Calculated properties

rhombohedral dibismuth tritelluride, Mo at an interstitial site by r2SCAN+rVV10 (remark: this charge state isn't settled) => nearest-neighbour Mo–Te distance, charge state +1 2.77 Å